DFT results

compound & space group & case & method & result \\
\hline
Ba5Se4S & Immm & Pr on Ba's site, site 2a at 0 0 0, in the growth that favours it most & r2SCAN+rVV10 with HSE06 band edges & formation energy in the +1 charge state with the Fermi level at the valence band maximum -2.17 eV; formation energy in the 0 charge state with the Fermi level at the valence band maximum 0.63 eV \\
Mg$_2$BaP$_2$ & P$\bar{3}$m1, trigonal & hydrogen in an interstitial position (H$_{i}$), in the growth limit that most favours this defect & r2SCAN+rVV10 with HSE06 band edges & formation energy (E$_F$ = E$_g$/2) 1.24 eV \\